Ge6 Ho2 Pt1 (Cmce) by r2SCAN -> E_f -0.7 eV atom⁻¹
RbCu2TaSe4 (Ama2) by r2SCAN+rVV10 -> E_f -0.9 eV atom⁻¹
Os2 Se1 Te3 (P2₁) by r2SCANh -> E_f -0.2 eV atom⁻¹
La1 Mg1 O6 Sb1 Sr1 (Pc) by r2SCAN -> E_f -2.9 eV atom⁻¹
Ag1 O3 Ta1 (R3̄c) by r2SCANh -> E_f -2.3 eV atom⁻¹
Ba8 F1 O47 Ta15 Tc1 (P1) by r2SCAN -> E_f -3.2 eV atom⁻¹
As3 Er2 Sc1 (Immm) by r2SCAN+rVV10 -> E_f -1.7 eV atom⁻¹
C2 U1 W1 (Pnma) by r2SCAN -> E_f -0.4 eV atom⁻¹